Simulation summary

Compound; Space group; Functional; Remark; Formation energy [eV/atom]
Rb2Li2GeO4; No. 12; optB88-vdW; -; -1.9
Ta2AgCu; No. 99; rVV10; doubtful: it includes the strain energy of another functional's geometry; 0.2